Computed values

According to r2SCAN, Pt15IrSe16 (Fmmm, No. 69) has a highest magnetic moment on any atom of 0.56 μ_B, a magnetic polarization J of 0.00 T and an energy advantage of parallel spin alignment over the best alternative arrangement of -1 meV per magnetic atom.